DFT results

| Compound | Case | Method | Remark | Result |
|---|---|---|---|---|
| HfO2(-111) (monoclinic, hydroxylated, 2.3 terminal OH nm⁻² + 2.3 bridging OH nm⁻²) | surface Hf atom (bonded to 6 O, and to O of the adsorbate; 1.6 Å below the adsorbate-free surface's top heavy atom) beside the adsorbed product of the step O-H* + O-Zr(OH)3* → (O)2Zr(OH)2* + H2O (earlier: ZrCl4 binds at O-H and loses Cl as HCl, then H2O replaces the grafted group's Cl with OH, releasing HCl (three times)), adsorbed at an areal density of 0.76/nm² | r²SCAN ΔSCF on r²SCAN+rVV10 geometries | its lab check passed, but had no case like this; the product may have lower forms; less sure for a transition metal in a compound | Hf 4f7/2 chemical shift referenced to the substrate's own Hf 4f7/2 line 0.27 eV; ΔBE_initial(Hf 4f7/2) vs. substrate peak 0.19 eV; final-state component of the Hf 4f7/2 CLS (referenced to the substrate line) 0.08 eV |
| hydroxylated bixbyite In2O3(111), with 3.4 bridging OH per nm² | Hf atom (in C8H25HfN4; bonded to 4 N, and to 2 O of the surface) of reacted Hf(NMe2)4 (turned into C8H25HfN4 (with H from the slab, on In and O)), coverage 0.56 per nm² | HSE06 ΔSCF on r²SCAN+rVV10 geometries | not checked against measurements; other products may be lower; less sure for a transition metal in a compound | Hf 4f7/2 core-level shift referenced to Hf bound to 4 N in gaseous TDMAH -0.18 eV |
| (0001) face of beta-Si3N4 bearing 6.0 NH2 and 6.0 NH species per square nanometre | Hf atom (in a molecule with no bond to the surface; bonded to 4 O) of intact adsorbed Hf(OtBu)4, adsorbed at an areal density of 0.67/nm² | HSE06 ΔSCF on r²SCAN+rVV10 geometries | not checked against measurements; less sure for a transition metal in a compound | core-level Hf 4f7/2 binding-energy shift (relative to Hf bonded to 4 O in gaseous Hf(OtBu)4) -0.35 eV |
| α-Al2O3(0001) chlorinated to 5.1 terminal Cl and 5.1 bridging OH per nm² | Hf atom (in C9H24HfN3; bonded to 3 N, and to 2 Cl and O of the surface) of the adsorbed product of the step O-H* + Hf(NEtMe)4 → O-Hf(NEtMe)3* + HNEtMe, adsorbed at an areal density of 0.73/nm² | r²SCAN ΔSCF on r²SCAN+rVV10 geometries | not checked against measurements; the product may have lower forms; less sure for a transition metal in a compound | Hf 4f7/2 XPS chemical shift vs. Hf bonded to 4 N in TEMAHf vapor 3.57 eV; initial-state core-level binding-energy shift of Hf 4f7/2 relative to Hf bonded to 4 N in TEMAH gas 4.44 eV; final-state (screening) contribution to the Hf 4f7/2 core-level shift relative to Hf bonded to 4 N in gaseous Hf(NEtMe)4 -0.87 eV |
| InGaZnO4 (amorphous, 6.9 surface OH per nm²) | Hf atom (in C4H12HfN2; bonded to 2 N, and to 3 O of the surface) of the adsorbed product of the step O-H* + O-Hf(NMe2)3* → (O)2Hf(NMe2)2* + HNMe2 (earlier: Hf(NMe2)4 binds at O-H and loses NMe2 as HNMe2), adsorbed at an areal density of 0.86/nm² | PBEsol ΔSCF on r²SCAN+rVV10 geometries | not checked against measurements; one small patch, and a learned potential made the glass; the surface is metastable, as it has a lower form; the product may have lower forms; less sure for a transition metal in a compound | Hf 4f7/2 core-level shift referenced to Hf bound to 4 N in gaseous TDMAH -0.16 eV |
| OH/H2O-terminated AlN(0001) (3:1, one adsorbate on each top Al atom) | Hf atom (bonded to 4 N, and to O of the surface) of intact adsorbed Hf(NMe2)4, adsorbed at an areal density of 1.00/nm² | PBEsol ΔSCF on r²SCAN+rVV10 geometries | not checked against measurements; the slab has an unscreened polarization field; the surface is metastable, as it has a lower form; at best metastable, as a reacted form is lower; less sure for a transition metal in a compound | Hf 4f7/2 core-level shift referenced to Hf bound to 4 N in gaseous TDMAH 0.03 eV |
| (OH + H)/Si(100)-(2×1) (one pair per dimer, all OH on one side of the row) | Hf atom (in a molecule with no bond to the surface; bonded to 3 N and 5 C) of intact adsorbed HfCp(NMe2)3, adsorbed at an areal density of 0.85/nm² | HSE06 ΔSCF on r²SCAN+rVV10 geometries | not checked against measurements; the surface is metastable, as it has a lower form; less sure for a transition metal in a compound | Hf 4f7/2 BE shift vs. Hf bound to 3 N and 5 C in CpHf(NMe2)3 vapor 0.06 eV |
| bare TiN(100) surface | Hf atom (bonded to 10 C and 2 Cl) of intact adsorbed HfCp2Cl2, adsorbed at an areal density of 0.86/nm² | RPBE ΔSCF on r²SCAN+rVV10 geometries | not checked against measurements; a charge-transfer final state, so the main line may lie higher; less sure for a transition metal in a compound | core-level Hf 4f7/2 binding-energy shift (relative to Hf bonded to 2 Cl and 10 C in gaseous HfCp2Cl2, after adding the adsorbate-free surface's work function) -3.64 eV |
| bare InAs(110) surface | Hf atom (in Cl3Hf; bonded to 3 Cl, and to As of the surface) of the adsorbed product of the step HfCl4 → HfCl3* + Cl*, adsorbed at an areal density of 0.64/nm² | PBEsol ΔSCF on r²SCAN+rVV10 geometries | not checked against measurements; the product may have lower forms; less sure, as electrons probably drifted into a level that the hole pulls down; less sure for a transition metal in a compound | E_B(Hf 4f7/2) − E_B(Hf 4f7/2 of Hf bonded to 4 Cl in gas-phase HfCl4) -2.41 eV |
| bare Ir(111) | Hf atom (bonded to 4 N, and to 2 Ir of the surface) of intact adsorbed Hf(NEtMe)4, coverage 0.63 per nm² | RPBE ΔSCF on r²SCAN+rVV10 geometries | not checked against measurements; less sure for a transition metal in a compound | core-level Hf 4f7/2 binding-energy shift (relative to Hf bonded to 4 N in gaseous Hf(NEtMe)4, after adding the adsorbate-free surface's work function) 0.52 eV |
| hydroxylated anatase TiO2(001), with 4.7 terminal OH per nm² | Hf atom (bonded to 4 O, and to 2 O of the surface) of intact adsorbed Hf(OMe)4, coverage 0.78 per nm² | PBEsol ΔSCF on r²SCAN+rVV10 geometries | not checked against measurements; the real surface's full reconstruction is left out; less sure for a transition metal in a compound | Hf 4f7/2 chemical shift referenced to Hf bonded to 4 O in gaseous hafnium(IV) methoxide 0.62 eV |
| Ta2O5 (amorphous, 4.7 surface OH per nm²) | Hf atom (in C8H26HfN4; bonded to 4 N, and to 2 O of the surface) of reacted Hf(NMe2)4 (turned into C8H26HfN4 (with H2 from the slab, on O)), adsorbed at an areal density of 0.79/nm² | PBEsol ΔSCF on r²SCAN+rVV10 geometries | not checked against measurements; one small patch, and a learned potential made the glass; the surface is metastable, as it has a lower form; other products may be lower; less sure for a transition metal in a compound | Hf 4f7/2 core-level shift referenced to Hf bound to 4 N in gaseous TDMAH 0.68 eV |
| clean, distorted cubic TaN(100) surface | Hf atom (bonded to 4 N, and to N of the surface) of intact adsorbed Hf(NMe2)4, adsorbed at an areal density of 0.65/nm² | RPBE ΔSCF on r²SCAN+rVV10 geometries | not checked against measurements; the thin slab distorts; the surface is metastable, as it has a lower form; the slab is probably too thin, so it may be 0.4 eV off; less sure for a transition metal in a compound | ΔBE Hf 4f7/2 + φ (ref. Hf bonded to 4 N in gaseous Hf(NMe2)4, φ of the adsorbate-free surface) -1.06 eV |